* Ga2O3 in the amorphous phase, Ga atom (bonded to 5 O at 1.83 to 2.17 Å), non-defective cell, melt-quench realization 8: DFT (r2SCAN) (remark: such values missed their lab check; a learned potential made the glass; the sign means little, as η is near 1) quadrupole interaction constant C_Q of the ⁷¹Ga nucleus -19.4 MHz, electric field gradient asymmetry parameter 0.93
* amorphous Ga-Zn mixed oxide with a molar Ga-to-Zn ratio of 2:1, Ga atom (bonded to 4 O; 3.88 Å from the defect) at an O vacancy holding two H (charge +2; as one H on metal and a hydroxyl; the missing O was bonded to 2 Ga and 1 Zn; nearest metals Zn at 1.7 Å, Ga at 1.8 Å, Ga at 3.1 Å, Ga at 3.3 Å and Ga at 3.3 Å): HSE06 on r2SCAN geometries (remark: such values missed their lab check; a learned potential made the glass; includes a lasting rearrangement of the glass) quadrupole interaction constant C_Q of the ⁷¹Ga nucleus 13.2 MHz